Calculated properties

According to r2SCAN molecular dynamics, the recoil ejection of S from the surface of (110) surface of molybdenum, initially bare, with 1.2 sulfur atoms added per square nanometer (T = 0 K, cell area A = 0.84 nm², E<sub>recoil</sub> = 6.759 eV, outward and ⊥ surface, outermost S bound to 4 substrate Mo atoms, single trajectory) has a sulfur height increase Δh at 8.59 fs of 0.53 Å, a sulfur height increase Δh at 18.82 fs of 1.06 Å, a sulfur height increase Δh at 32.4 fs of 1.58 Å, a sulfur height increase Δh at 47.91 fs of 2.02 Å, a sulfur height increase Δh at 72.15 fs of 2.53 Å and a sulfur height increase Δh at 101.88 fs of 3.00 Å.